{"formula": "xenotime YPO4", "sg": "I41/amd", "xc": "PBE", "remark": "doubtful: it includes the strain energy of another functional's geometry", "formation energy [eV per atom]": -2.95}
{"formula": "HgMgS2", "sg": "P-4m2, tetragonal", "xc": "PBEsol", "formation energy [eV per atom]": -0.79}
{"formula": "Sc3LaAs4", "sg": "Pm-3m, cubic", "xc": "PET-OMAD-S (machine-learned potential)", "formation energy [eV per atom]": -1.28}
{"formula": "tetragonal TlInTe2", "sg": "I4/mcm", "xc": "r²SCAN", "formation energy [eV per atom]": -0.49}
{"formula": "TaHfC2", "sg": "R-3m", "xc": "PBEsol", "formation energy [eV per atom]": -0.90}
{"formula": "YZnSn", "sg": "P63/mmc", "xc": "PBEsol", "formation energy [eV per atom]": -0.60}
{"formula": "K3OI", "sg": "Pm-3m, cubic", "xc": "r²SCAN", "remark": "doubtful: it includes the strain energy of another functional's geometry", "formation energy [eV per atom]": -1.47}
{"formula": "NbHfSi2", "sg": "R-3m, rhombohedral", "xc": "PBEsol", "formation energy [eV per atom]": -0.44}
{"formula": "WC-type tantalum nitride", "xc": "rev-vdW-DF2", "formation energy [eV per atom]": -1.34, "expt.": "TaN (phase not stated): formation enthalpy = -252.3 kJ/mol (298 K)"}
{"formula": "MoSi2C3", "sg": "P3m1, trigonal", "xc": "r2SCAN+SOC", "formation energy [eV per atom]": 0.04}
{"formula": "Mg3SbAs", "sg": "C2/m, monoclinic", "xc": "PBEsol", "formation energy [eV per atom]": -0.47}
{"formula": "Zn4Se3S", "sg": "P-43m, cubic", "xc": "PBE", "formation energy [eV per atom]": -0.73}
{"formula": "MoAl5", "sg": "P6322", "xc": "PET-OMAD-S (machine-learned potential)", "formation energy [eV per atom]": -0.23}
{"formula": "TaSiC2", "sg": "P3m1, trigonal", "xc": "PET-MAD-S 1.6 (machine-learned potential)", "formation energy [eV per atom]": -0.04}
{"formula": "Ti2HfN3", "sg": "P-3m1, trigonal", "xc": "r²SCAN", "formation energy [eV per atom]": -1.90}
{"formula": "Ti2TaC3", "sg": "P-3m1, trigonal", "xc": "SevenNet-0 (machine-learned potential)", "formation energy [eV per atom]": -0.87}